Calculated properties

Crystal  Symmetry  Theory  Result
SrCeGe2O7  C2  r2SCAN shifted to the HSE06 gap  n (λ = 589 nm, E at 7° to c) 1.84; n(589 nm) nearly ⊥ bc 1.88; refractive index for 589 nm light polarised parallel to the b-axis 1.88
Y2AgGa8  P4/mmm  DFT-r2SCAN  Im ε_inter at ħω = 3 eV 14; Im ε_inter at ħω = 5 eV 5.7